[PBEsol+DMFT] Co₆MnTiSc₄ (P3̄m1): largest lasting moment of a d shell in the paramagnet = 2.153 μB, largest instantaneous moment of a d shell = 2.836 μB, mass enhancement of the quasiparticles = 1.992
[PBEsol+DMFT] SnV (P6/mmm): largest lasting moment of a d shell in the paramagnet = 0.483 μB, largest instantaneous moment of a d shell = 1.978 μB, mass enhancement of the quasiparticles = 1.552
[PBEsol+DMFT] Ga₂NiRh₃ (P3̄m1), uniaxial ε_[11̄00] = -3%, ε_⊥ = 0: largest lasting moment of a d shell in the paramagnet = 0.540 μB, largest instantaneous moment of a d shell = 1.182 μB, mass enhancement of the quasiparticles = 1.793
[PBEsol+DMFT] Sn₄Ni₈CaSr (I422): largest lasting moment of a d shell in the paramagnet = 0.081 μB, largest instantaneous moment of a d shell = 0.957 μB, mass enhancement of the quasiparticles = 1.356